Computed values

Within HSE06+D3(BJ), an ultrathin sheet of monoclinic SSe₃SnTa (space group Pm, No. 6) (4 layers) is found to have a computed band gap of 0.00 eV.

Sn_Hf× (site 2 of 2) in trigonal Hf₂TiSnS₈ (hafnium titanium tin sulfide) (space group P3m1, No. 156) (36-atom cell) was studied in rVV10, where its computed widest gap near the Fermi level equals 0.262 eV and its computed gap between filled and empty levels equals 0.262 eV.

Within hybrid DFT (HSE06), RbLiSnF6 (space group P312) is found to have a computed band gap of 8.01 eV.

Within HISS, the (112̄0) face of trigonal I₆MnSbTl (space group P312, No. 149) (7.5 Å film) is found to have a computed band gap of 3.43 eV.

Within DFT (LDA), the (0001) surface of D024 TiPt3 (space group P63/mmc) (15.7 Å film) is found to have a density of states within about 0.2 eV of the Fermi level of 0.505 states/eV per atom.

Within DFT (r2SCAN), H_O in cubic SrIn₂O₄ (strontium indium oxide) (space group Fd3̄m, No. 227) (1 in 16) is found to have a lattice constant a of 9.518 Å, a mean distance from the doped site to its 4 nearest neighbours of 2.324 Å and a change in volume per atom of 1.502 %.

The (112̄0) face of hexagonal Nb₄CuGaC₂ (niobium copper gallium carbide) (space group P6̄m2, No. 187) (6.2 Å film) was studied in hybrid DFT (HSE06) (remark: doubtful: it includes the strain energy of another functional's geometry), where its surface energy equals 2.57 J/m².

rhombohedral Rb₄KH₅ (rubidium potassium hydride) (space group R3̄m, No. 166) was studied in SevenNet-0 (machine-learned potential), where its elastic constant C44 equals 7.39 GPa, its Poisson's ratio (Hill average) equals 0.299, its longitudinal speed of sound in a polycrystal equals 3.176 km/s, its transverse speed of sound in a polycrystal equals 1.701 km/s and its elastic Debye temperature equals 188.2 K.